DFT results

r²SCAN+rVV10 predicts that hexagonal CdZr2N2Cl4 (space group No. 186) has a theoretical density of 4.40 g/cc, an energy relative to competing phases of 12 meV per atom and an atomisation energy per atom of 5.05 eV per atom. r²SCAN+U predicts that CoAlVO5 (space group C2/c) has a theoretical density of 4.02 g/cc. r²SCAN+rVV10 gives monoclinic Cs4SnSeCl4 (space group No. 12) a theoretical density of 3.75 g/cc and an atomisation energy per atom of 3.33 eV per atom. r²SCAN+U predicts that rhombohedral LuZnFeO4 (space group No. 160) has a theoretical density of 7.03 g/cc and an energy relative to competing phases of 32 meV per atom. r²SCAN predicts that tetragonal Sr3Cu2Fe2O5S2 (space group No. 139) has a theoretical density of 5.32 g/cc, an energy relative to competing phases of -15 meV per atom and an atomisation energy per atom of 5.01 eV per atom. r²SCAN predicts that monoclinic Sr2Ru3O9(OH) (space group No. 8) has a theoretical density of 5.37 g/cc and an atomisation energy per atom of 5.01 eV per atom. Measurements on VOF (rutile, P42/mnm) find a density of 4.46 g/cm³ (directly observed density). PBE predicts that VOF (space group P-6m2) has a theoretical density of 3.90 g/cc, an energy relative to competing phases of 104 meV per atom, an atomisation energy per atom of 5.66 eV per atom and a density of states at the Fermi energy of 0.43 per eV per atom. r²SCAN+rVV10 gives cubic CsNa2P (space group No. 225) a theoretical density of 3.28 g/cc and an atomisation energy per atom of 1.97 eV per atom. r²SCAN+rVV10 gives orthorhombic InTaS3I (space group No. 36) a theoretical density of 5.16 g/cc, an energy relative to competing phases of 46 meV per atom, an atomisation energy per atom of 4.52 eV per atom and a density of states at the Fermi energy of 0.29 per eV per atom. r²SCAN+U+rVV10 predicts that monoclinic NbVCl4 (space group No. 13) has a theoretical density of 3.68 g/cc and an energy relative to competing phases of 240 meV per atom. r²SCAN+U predicts that orthorhombic Li2Sr3Fe4O11 (space group No. 65) has a theoretical density of 5.08 g/cc, an energy relative to competing phases of 23 meV per atom and a density of states at the Fermi energy of 0.08 per eV per atom. r²SCAN+rVV10 gives orthorhombic Cs2Tl3I7 (space group No. 38) a theoretical density of 5.36 g/cc, an energy relative to competing phases of 39 meV per atom and an atomisation energy per atom of 2.51 eV per atom. Experiment gives Ag3AsO4 (phase not stated) a density of 6.657 g/cm³ (298 K, cubic). r²SCAN+rVV10 gives tetragonal Ag3AsO4 (silver orthoarsenate) (space group No. 121) a theoretical density of 6.35 g/cc, an energy relative to competing phases of 51 meV per atom and an atomisation energy per atom of 3.72 eV per atom. PBE gives tetragonal Fe6Ni2N (space group No. 139) a theoretical density of 7.87 g/cc, an energy relative to competing phases of 43 meV per atom, an atomisation energy per atom of 4.93 eV per atom and a density of states at the Fermi energy of 1.00 per eV per atom. r²SCAN predicts that orthorhombic RbLuZnSe3 (space group No. 63) has a theoretical density of 5.56 g/cc, an energy relative to competing phases of -12 meV per atom and an atomisation energy per atom of 3.96 eV per atom. r²SCAN predicts that monoclinic CsHfF5 (space group No. 12) has a theoretical density of 5.28 g/cc, an energy relative to competing phases of 77 meV per atom and an atomisation energy per atom of 5.42 eV per atom.